First-principles data

- HfIn [C2/m]: r2SCAN meta-GGA average Bader volume of Hf 19.3 Å³, average Bader volume of In 24.4 Å³
- Ni2 O16 P5 [P2/c, no. 13]: r2SCAN+U average Bader volume of Ni 7.1 Å³, average Bader volume of P 2.8 Å³, average Bader volume of O 15.2 Å³
- Co1 Sc1 Si1 [Pnma, no. 62]: r2SCAN meta-GGA average Bader volume of Sc 10.5 Å³, average Bader volume of Co 15.3 Å³, average Bader volume of Si 17.7 Å³
- Np3 Pu1 Rb4 S8 [R$\bar{3}$m, no. 166]: r2SCAN+rVV10 average Bader volume of Rb 27.8 Å³, average Bader volume of Np 21.4 Å³, average Bader volume of Pu 21.2 Å³, average Bader volume of S 32.6 Å³
- NiPdIn4 [I4/mcm]: r2SCAN meta-GGA average Bader volume of Ni 14.5 Å³, average Bader volume of Pd 19.9 Å³, average Bader volume of In 20.9 Å³
- V5 W7 [C2/m, no. 12]: r2SCAN meta-GGA average Bader volume of V 10.9 Å³, average Bader volume of W 17.5 Å³
- C$_{31}$H$_{41}$ClCuN$_5$O [P1, no. 1]: r2SCAN+rVV10 average Bader volume of N 14.1 Å³, average Bader volume of H 6.5 Å³, average Bader volume of Cu 15.3 Å³, average Bader volume of C 9.6 Å³, average Bader volume of O 18.2 Å³, average Bader volume of Cl 32.0 Å³
- Sc3 Se1 Si1 [P2$_1$/m, no. 11]: r2SCAN meta-GGA average Bader volume of Sc 14.1 Å³, average Bader volume of Si 35.3 Å³, average Bader volume of Se 32.4 Å³
- Hf2 Mg1 Rh4 Zn1 [R$\bar{3}$m, no. 166]: r2SCAN meta-GGA average Bader volume of Mg 5.1 Å³, average Bader volume of Hf 12.5 Å³, average Bader volume of Rh 20.4 Å³, average Bader volume of Zn 12.1 Å³
- MoTe$_2$ (molybdenum(IV) telluride) [P6$_3$mc, no. 186]: r2SCAN+rVV10 average Bader volume of Mo 16.1 Å³, average Bader volume of Te 31.0 Å³
- Cl1 H1 I1 U1 [R3m, no. 160]: r2SCAN+rVV10 average Bader volume of U 20.6 Å³, average Bader volume of H 7.6 Å³, average Bader volume of I 40.8 Å³, average Bader volume of Cl 29.9 Å³
- Ge1 Li2 Se4 Sr1 [I$\bar{4}$2m, no. 121]: r2SCAN meta-GGA average Bader volume of Li 4.0 Å³, average Bader volume of Sr 20.2 Å³, average Bader volume of Ge 14.7 Å³, average Bader volume of Se 37.8 Å³
- pyrochlore praseodymium stannate: r2SCAN meta-GGA average Bader volume of Pr 16.9 Å³, average Bader volume of Sn 10.2 Å³, average Bader volume of O 14.0 Å³
- Co1 Ni2 Pt1 [Cm, no. 8]: r2SCAN meta-GGA average Bader volume of Co 10.5 Å³, average Bader volume of Ni 10.6 Å³, average Bader volume of Pt 16.3 Å³
- Y2NiPd [P21/m]: r2SCAN meta-GGA average Bader volume of Y 16.6 Å³, average Bader volume of Ni 23.8 Å³, average Bader volume of Pd 27.7 Å³
- Ba2 In1 Pd4 Sn3 [P$\bar{4}$m2, no. 115]: r2SCAN meta-GGA average Bader volume of Ba 26.3 Å³, average Bader volume of Pd 24.2 Å³, average Bader volume of In 22.5 Å³, average Bader volume of Sn 24.4 Å³